compound  symmetry  case  theory  remark  lowest optical phonon at the zone centre (negative if imaginary) [cm⁻¹]
Ga2AlAs2Sb  P3m1  -  DFT (LDA)  -  46.92
Y2O3  R-3c  -  DFT (LDA)  -  160.3
La2Ir2Ga3Sb3  Cm  -  PET-MAD-S 1.6 (machine-learned potential)  -  53.73
Hf2ZrS2Se4  -  atomically thin sheet, uniaxially strained in-plane by +2.25%, normal to a shortest lattice vector  CHGNet 0.3.0 (machine-learned potential)  -  49.04
PbCd2I6  R3m  -  MACE-MPA-0+D3(BJ) (machine-learned potential)  -  14.42
CaGeCO  P3m1  -  MACE-MPA-0 (machine-learned potential)  -  -53.18
InBN2  P-6m2  -  DFT-PBEsol  -  -690.7
MgSnS2  P4mm  -  DFT (LDA)  doubtful  72.89
TiCu  P4/nmm  -4.5% (001) biaxial strain  DFT (LDA)  -  198.4
CrMoO6  P4mm  -  PET-OMAD-S (machine-learned potential)  -  -171.5
Sn2ZrTiO6  Amm2  -  DFT-PBE  -  -74.59
InLuO3  R32  in the unit cell of GaLuO3  DFT-PBE  -  125.6